Calculated properties

GGA-PBEsol run on BaPdZnSb₂ (P4/nmm, tetragonal), (110) facet, 4.8 Å thick (remark: doubtful) finished: density of states within about 0.2 eV of the Fermi level = 0.690 states/eV per atom
GGA-PBEsol run on PtPd2Au (C2/m), (11-20) surface, 4.2 Å film finished: density of states within about 0.2 eV of the Fermi level = 2.123 states/eV per atom
LDA run on YIr₂B₂ (Fddd, orthorhombic), (010) facet, 9.2 Å thick finished: density of states within about 0.2 eV of the Fermi level = 0.439 states/eV per atom
HSE06 run on ScCr₂Te₄ (C2/m, monoclinic) finished: density of states within about 0.2 eV of the Fermi level = 0.175 states/eV per atom, spin polarisation near the Fermi level = 99.99 %, largest spin moment on one atom = 3.681 μB
GGA-PBEsol run on TiPtAuCu (I4̄m2, tetragonal), (100) facet, 9.7 Å thick finished: density of states within about 0.2 eV of the Fermi level = 0.818 states/eV per atom
HSE06 run on V₈Ru (I4/mmm, tetragonal), (110) facet, 18.8 Å thick finished: density of states within about 0.2 eV of the Fermi level = 0.871 states/eV per atom
r²SCAN run on Y5GeTe4 (I4/m), (001) surface, 6.0 Å film finished: density of states within about 0.2 eV of the Fermi level = 0.519 states/eV per atom
MS1 run on FeCoAl₂ (Fm3̄m, cubic), (110) facet, 10.0 Å thick (remark: doubtful) finished: density of states within about 0.2 eV of the Fermi level = 0.409 states/eV per atom, spin polarisation near the Fermi level = -8.38 %, largest spin moment on one atom = 2.319 μB
GGA-PBEsol run on Ta₃W₂Mo (P3m1, trigonal) finished: density of states within about 0.2 eV of the Fermi level = 0.797 states/eV per atom, shear modulus (Hill average) = 81.81 GPa, Young's modulus (Hill average) = 221.9 GPa, elastic constant C11 = 354.9 GPa, elastic constant C12 = 205.3 GPa, elastic constant C13 = 204.7 GPa
r²SCAN run on VPd₅Au₂ (I4/mmm, tetragonal), (100) facet, 3.9 Å thick finished: density of states within about 0.2 eV of the Fermi level = 0.814 states/eV per atom
r²SCAN+SOC run on Rh2Pd (P-3m1) finished: density of states within about 0.2 eV of the Fermi level = 1.575 states/eV per atom, mean Fermi velocity = 3.585 10⁵ m/s
r²SCAN run on ScAgAs₂, (101) film, thickness t ≈ 11 Å (ordered-cell indices), Cd substitution at the outermost Ag sites (remark: doubtful) finished: density of states within about 0.2 eV of the Fermi level = 0.257 states/eV per atom
HSE12 run on YIrPtSi₂ (P4/nmm, tetragonal), (100) facet, 4.1 Å thick finished: density of states within about 0.2 eV of the Fermi level = 0.568 states/eV per atom
BEEF-vdW run on TaZn₃ (P6₃/mmc, hexagonal), (101̄1) facet, 9.4 Å thick finished: density of states within about 0.2 eV of the Fermi level = 0.637 states/eV per atom
r²SCAN run on Pd2AuZn, (110) film, about 9 Å thick, with Cu for the outermost Au finished: density of states within about 0.2 eV of the Fermi level = 0.247 states/eV per atom
TASK run on Pt₃Au₂ (R3̄m, rhombohedral), (0001) facet, 11.6 Å thick (remark: doubtful: the average over energy may be far from the value at the Fermi level itself, and can even change the other way) finished: density of states within about 0.2 eV of the Fermi level = 0.731 states/eV per atom
mBEEF run on ThCd2 (P6/mmm), (10-11) surface, 15.9 Å film (remark: doubtful) finished: density of states within about 0.2 eV of the Fermi level = 0.717 states/eV per atom
TASK run on Au₃Cu (Pmmn, orthorhombic) finished: density of states within about 0.2 eV of the Fermi level = 0.272 states/eV per atom
r²SCAN+rVV10 run on Ti3Ru3Ni2Al2 (Amm2), (010) surface, 8.3 Å film finished: density of states within about 0.2 eV of the Fermi level = 0.670 states/eV per atom
HSE06 run on Sn, (110) film, about 8 Å thick, with Bi for the outermost Sn finished: density of states within about 0.2 eV of the Fermi level = 0.366 states/eV per atom
LDA run on ZrTi₄Mn (C2/m, monoclinic), (110) facet, 7.8 Å thick (remark: doubtful: the cells may differ in a second way, such as a distortion that only some of them made, so their differences needn't come from the stated change) finished: density of states within about 0.2 eV of the Fermi level = 1.490 states/eV per atom
HSE12s run on SrPd4Si2 (P42/mnm), (001) surface, 9.4 Å film (remark: doubtful) finished: density of states within about 0.2 eV of the Fermi level = 0.544 states/eV per atom
r²SCAN run on IrNi (R3̄m, rhombohedral), (101̄0) facet, 5.3 Å thick finished: density of states within about 0.2 eV of the Fermi level = 1.231 states/eV per atom, spin polarisation near the Fermi level = -28.14 %, largest spin moment on one atom = 0.968 μB
HSE06 run on Ba₂Y₂Bi₂S (I4/mmm, tetragonal) finished: density of states within about 0.2 eV of the Fermi level = 0.886 states/eV per atom